Ti2Mn2Co2GaAl [P-4m2] by DFT-PBEsol → bulk modulus K 198 GPa
ordered Hf0.5Zr0.5In3 [P4/mmm] by PET-MAD-S 1.6 (machine-learned potential) → bulk modulus K 76 GPa
TiGe2O6 [P-31m] by MACE-MPA-0 (machine-learned potential) → bulk modulus K 207 GPa
Ta3WS6 [R3] by PET-OMAD-S (machine-learned potential) → bulk modulus K 151 GPa
SrPd5 [F-43m] by DFT-r2SCAN → bulk modulus K 118 GPa
HgAlSbSe [R3m] by vdW-DF-cx → bulk modulus K 52 GPa
PdFe5B2 [Immm] by DFT-PBEsol → bulk modulus K 217 GPa
CaCuAs [P-6m2] by DFT-PBEsol → bulk modulus K 72 GPa